r2SCAN+rVV10 with HSE06 band edges run on SrF2(110) [Fm-3m]/CdGeAs2(101) [I-42d] interface, fit 2 finished: band offset VBM(SrF2) − VBM(CdGeAs2) = -4.77 eV, band offset CBM(SrF2) − CBM(CdGeAs2) = 3.84 eV
r2SCAN+rVV10 with HSE06 band edges run on NiO(100) [Fm-3m]/LiF(100) [Fm-3m] interface finished: band offset VBM(NiO) − VBM(LiF) = 3.87 eV, band offset CBM(NiO) − CBM(LiF) = -3.35 eV
r2SCAN+rVV10 with HSE06 band edges run on NaCl(110) [Fm-3m]/ThO2(110) [Fm-3m] interface finished: band offset VBM(NaCl) − VBM(ThO2) = 0.0586 eV, band offset CBM(NaCl) − CBM(ThO2) = 0.713 eV
r2SCAN+rVV10 with HSE06 band edges run on SrF2(111) [Fm-3m]/BeS(100) [F-43m] interface, fit 3 finished: band offset VBM(SrF2) − VBM(BeS) = -4.73 eV, band offset CBM(SrF2) − CBM(BeS) = 0.267 eV
r2SCAN+rVV10 with HSE06 band edges run on La2O3(0001) [P-3m1]/Zn3Mo2O9(001) [P21/m] interface finished: band offset VBM(La2O3) − VBM(Zn3Mo2O9) = 0.319 eV, band offset CBM(La2O3) − CBM(Zn3Mo2O9) = 1.19 eV
r2SCAN+rVV10 with HSE06 band edges run on Fm-3m NaCl(110) on Pnma CaTiO3(100), fit 3 finished: band offset VBM(NaCl) − VBM(CaTiO3) = -1.28 eV, band offset CBM(NaCl) − CBM(CaTiO3) = 1.48 eV
r2SCAN+rVV10 with HSE06 band edges run on CaI2(0001) [P-3m1]/HfGeTe4(010) [Cmc21] interface finished: band offset VBM(CaI2) − VBM(HfGeTe4) = -2.21 eV, band offset CBM(CaI2) − CBM(HfGeTe4) = 1.41 eV
r2SCAN+rVV10 with HSE06 band edges run on AgAlTe2(101) [I-42d]/LiCoO2(0001) [R-3m] interface finished: band offset VBM(AgAlTe2) − VBM(LiCoO2) = 0.314 eV, band offset CBM(AgAlTe2) − CBM(LiCoO2) = -1.98 eV
r2SCAN+rVV10 with HSE06 band edges run on HfS2(0001) [P-3m1]/InGaP2(100) [P-4m2] [zincblende (110)] interface finished: band offset VBM(HfS2) − VBM(InGaP2) = -1.29 eV, band offset CBM(HfS2) − CBM(InGaP2) = -1.22 eV
r2SCAN+rVV10 with HSE06 band edges run on Fm-3m NaI(100) on P-4m2 CdZnTe2(100) [zincblende (110)], fit 3 finished: band offset VBM(NaI) − VBM(CdZnTe2) = -1.30 eV, band offset CBM(NaI) − CBM(CdZnTe2) = 1.64 eV
r2SCAN+rVV10 with HSE06 band edges run on C2/m Lu2Si2O7(110) on R-3m RbYS2(11-20) finished: band offset VBM(Lu2Si2O7) − VBM(RbYS2) = -2.15 eV, band offset CBM(Lu2Si2O7) − CBM(RbYS2) = 1.35 eV
r2SCAN+rVV10 with HSE06 band edges run on Sr2Ta2O7(010) [Cmcm]/Sr2Nb2O7(010) [Cmc21] interface finished: band offset VBM(Sr2Ta2O7) − VBM(Sr2Nb2O7) = 0.0707 eV, band offset CBM(Sr2Ta2O7) − CBM(Sr2Nb2O7) = 0.376 eV